{"compound": "Sr4PI5", "space_group": "C2/m", "system": "(401) facet", "method": "DFT-r2SCAN", "remark": "may be polar", "γ_surf [J m⁻²]": 0.2}